DFT results

| crystal | case | functional | remark | result |
|---|---|---|---|---|
| a-Al2O3 with OH coverage of 7.2 nm⁻² | surface Al atom (bonded to 5 O, and to N of the adsorbate; 1.8 Å below the adsorbate-free surface's top heavy atom) beside intact adsorbed Mo(NMe2)4, coverage 0.90 per nm² | HSE06 ΔSCF on r2SCAN+rVV10 geometries | its lab check passed, but had no case like this; one small patch, and a learned potential made the glass; the surface is metastable, as it has a lower form; its calibration, in a metal, may not carry over; at best metastable, as a reacted form is lower | Al 2p3/2 binding energy (referenced to the vacuum level of the adsorbate-free surface, calibrated to one measured line) 79.44 eV |
| bare NiAl(110) | surface Al atom (bonded to 6 Ni and 3 Al, and to O of the adsorbate; 0.2 Å above the adsorbate-free surface's top heavy atom; one of 2 alike) beside intact adsorbed CO2, coverage 1.08 per nm² | PBEsol ΔSCF on r2SCAN+rVV10 geometries | its lab check passed, but had no case like this; its calibration, in a metal, may not carry over; at best metastable, as a reacted form is lower | EB(Al 2p3/2) (EF = 0, calibrated to one experimental line) 73.01 eV |
| pristine RuAl (110) facet | surface Al atom (bonded to 6 Ru and 3 Al, and to N, C and Co of the adsorbate; 0.2 Å below the adsorbate-free surface's top heavy atom) beside intact adsorbed Co(CO)3(NO), coverage 1.00 per nm² | RPBE ΔSCF on r2SCAN+rVV10 geometries | its lab check passed, but had no case like this; its calibration, in a metal, may not carry over; at best metastable, as a reacted form is lower | EB(Al 2p3/2) (EF = 0, calibrated to one experimental line) 72.46 eV |